Simulation summary

HSE06-D3(BJ)//r2SCAN+rVV10 run on a-SiO₂ slab with 4.1 surface OH per nm², reaction [C4H12NSi]* + Mo(C6H6)2 → [C4H12NSi]Mo(C6H6)* + C6H6 at a full inhibitor layer of bis(dimethylamino)dimethylsilane (bound by SiMe2(NMe2)2 + H* → SiC4H12N* + C2H7N; 2.1 per nm²), less one molecule per cell,, 1.45 nm² supercell (remark: not checked against measurements; a structure isn't fully relaxed; from a constrained structure, not a true saddle; one patch of a glass that a learned potential made; the reference layer relaxed to a lower form; the slab has a lower form) finished: TS energy relative to separated reactants = 2.14 eV